Simulation summary

Formula  Method  Remark  Result
junction between InGaN (In content 12.5%) and AlGaN (Al content 37.5%) on a (0001) GaN substrate  HSE06 with spin–orbit coupling  -  electron barrier from the first layer into the second 0.761 eV; computed first layer's gap 2.75 eV; computed second layer's gap 3.88 eV
junction between K0.5Ag0.5NbO3 and Ca0.5Pb0.5SnO3 on a (001) SrTiO3 substrate  a dielectric-dependent hybrid with spin–orbit coupling  this method failed a lab check: barrier for electrons  electron barrier from the first layer into the second 1.34 eV
CdTe/Zn0.25Mg0.75Te on Zn0.25Mg0.75Te(001)  HSE06 with spin–orbit coupling  -  electron barrier from the first layer into the second 0.783 eV; hole barrier from the first layer into the second 0.597 eV; computed first layer's gap 1.24 eV; computed second layer's gap 2.62 eV
In0.875Ga0.125As/In0.8125Al0.1875As0.375P0.625 on InAs(001)  HSE06 with spin–orbit coupling  -  electron barrier from the first layer into the second 0.524 eV; hole barrier from the first layer into the second 0.206 eV; computed first layer's gap 0.256 eV; computed second layer's gap 0.986 eV